{"formula": "YZnSn", "sg": "#194", "xc": "DFT-r2SCAN", "root-mean-square Fermi velocity [10⁵ m/s]": 5.32, "ratio of the middle to the lowest plasma frequency": 1.4}
{"formula": "Ba4Pd3Si2P3", "sg": "#146", "xc": "DFT-r2SCAN", "root-mean-square Fermi velocity [10⁵ m/s]": 2.92}
{"formula": "inverse Heusler Fe2RuGe", "xc": "DFT-r2SCAN", "root-mean-square Fermi velocity [10⁵ m/s]": 4.53, "excess of the majority spin's squared plasma frequency over the minority's [eV²]": 9.1}
{"formula": "Y3Ir", "sg": "Pnma", "xc": "DFT-r2SCAN", "root-mean-square Fermi velocity [10⁵ m/s]": 1.75}
{"formula": "Li8Pb3", "sg": "#166", "xc": "DFT-r2SCAN", "root-mean-square Fermi velocity [10⁵ m/s]": 7.73, "ratio of the middle to the lowest plasma frequency": 1.7}
{"formula": "MnCu2P2", "sg": "#115", "xc": "DFT-r2SCAN", "root-mean-square Fermi velocity [10⁵ m/s]": 5.68, "excess of the majority spin's squared plasma frequency over the minority's [eV²]": 20.7}
{"formula": "CsRuPt3P2", "sg": "#139", "xc": "DFT-r2SCAN", "root-mean-square Fermi velocity [10⁵ m/s]": 3.61, "ratio of the middle to the lowest plasma frequency": 5.9}
{"formula": "Ni3B", "sg": "#62", "xc": "DFT-r2SCAN", "root-mean-square Fermi velocity [10⁵ m/s]": 2.62}
{"formula": "La2C2H", "sg": "#15", "xc": "DFT-r2SCAN", "root-mean-square Fermi velocity [10⁵ m/s]": 3.35, "ratio of the middle to the lowest plasma frequency": 1.7}
{"formula": "Fe2NiIr", "sg": "#139", "xc": "DFT-r2SCAN", "root-mean-square Fermi velocity [10⁵ m/s]": 3.79}
{"formula": "Ca3Hg4Po", "sg": "R3m", "xc": "DFT-r2SCAN", "root-mean-square Fermi velocity [10⁵ m/s]": 5.68, "ratio of the middle to the lowest plasma frequency": 8.5}
{"formula": "RhGa3", "sg": "#136", "xc": "DFT-r2SCAN", "root-mean-square Fermi velocity [10⁵ m/s]": 3.77}
{"formula": "CaCu4Ga", "sg": "#187", "xc": "DFT-r2SCAN", "root-mean-square Fermi velocity [10⁵ m/s]": 8.43}
{"formula": "MoRuSi", "sg": "#62", "xc": "DFT-r2SCAN", "root-mean-square Fermi velocity [10⁵ m/s]": 2.36}
{"formula": "Mn3SnH", "sg": "#221", "xc": "DFT-r2SCAN", "root-mean-square Fermi velocity [10⁵ m/s]": 4.07}
{"formula": "antiperovskite FeNi3N", "xc": "DFT-r2SCAN", "root-mean-square Fermi velocity [10⁵ m/s]": 2.23, "excess of the majority spin's squared plasma frequency over the minority's [eV²]": 0.8}